Calculated properties

r²SCAN+rVV10 gives orthorhombic sodium tetrachlorogallate (space group P2₁2₁2₁, #19) a √⟨u_a²⟩ of Cl at 298 K of 0.165 Å, a b-axis RMS displacement of Cl at 298 K of 0.172 Å and an rms displacement of Cl along c at 298 K of 0.173 Å.
HSE06+SOC gives hole-type charge carriers in monoclinic CdC₆O₄Cl₂·3H₂O (space group C2/c, #15) (remark: The holes are so heavy that they may hop rather than move in bands, which the calculation assumes) a max. power factor/τ (T = 300 K) of 7.1 ×10¹⁰ W/(m K² s), a max. power factor/τ (T = 600 K) of 11 ×10¹⁰ W/(m K² s) and a max. power factor/τ (T = 900 K) of 12 ×10¹⁰ W/(m K² s).
r²SCAN+SOC predicts that orthorhombic SnAg₂SeS₂ (space group Cmc2₁, #36) (remark: The undoped crystal's own electrons and holes change the coefficient by 10 μV/K or more up to 10¹⁹ per cm³ at 600 K and up to 10²⁰ at 900 K, and the second set's often at heavier doping and lower temperature too. Those values, of which some even have their sign reversed, hang on the gap, and on giving electrons and holes the same relaxation time. r2SCAN usually makes a gap too narrow. HSE06 gives these bands a gap of 1.04 eV) has an intrinsic conductivity normalised by the relaxation time τ at 300 K of 0.00038 ×10¹⁸ per Ω m s, an intrinsic conductivity normalised by the relaxation time τ at 600 K of 0.085 ×10¹⁸ per Ω m s and an intrinsic conductivity normalised by the relaxation time τ at 900 K of 0.58 ×10¹⁸ per Ω m s.
HSE06+SOC predicts that electrons in Sn3S4 (space group R-3m) has a Seebeck coefficient (1e+18 cm⁻³ doping, 900 K) of 7 μV/K, a Seebeck coefficient (1e+19 cm⁻³ doping, 900 K) of 7 μV/K, a Seebeck coefficient (1e+20 cm⁻³ doping, 900 K) of 6 μV/K and a Seebeck coefficient (1e+21 cm⁻³ doping, 900 K) of -5 μV/K.